copper (space group Fm-3m, No. 225), interstitial C paired with Si substituting for Cu, 108 atoms in the defect-free supercell
functional: RPBE on rescaled r²SCAN geometries
remark: not checked against measurements; only an order of magnitude, with no vibrational entropy
log10 of the equilibrium association constant K = [XY]/([X][Y]) in dilute solution at 100 °C (pair and free-solute concentrations per host atom): 3.2
log10 of the equilibrium association constant K = [XY]/([X][Y]) in dilute solution at 400 °C (pair and free-solute concentrations per host atom): 2.2